[r2SCAN+rVV10] W(110) surface covered by half a monolayer of oxygen on triply coordinated sites in a (2×1) pattern, reaction Ru(EtCp)2 → C14H17Ru* + H* (by C-H scission, on the surface's metal atoms; Ru(EtCp)2 = bis(ethylcyclopentadienyl)ruthenium) at a full inhibitor layer of (dimethylamino)trimethylsilane (bound by SiMe3(NMe2) → SiC3H9* + C2H6N*; 1.2 per nm²), 1.70 nm² cell: partial charge of the reacting W atom at the transition state from Bader analysis = 0.68 e, partial charge of the reacting C atom at the transition state from Bader analysis = -0.36 e, partial charge of the reacting H atom at the transition state from Bader analysis = -0.08 e